HSE06 run on rhombohedral ZnInGaO4 [R3m, #160], Al(Ga) (remark: this charge state isn't settled) finished: shortest Al–O bond length, q = +2 = 1.75 Å, off-center displacement of Al (charge state +2) = 0.31 Å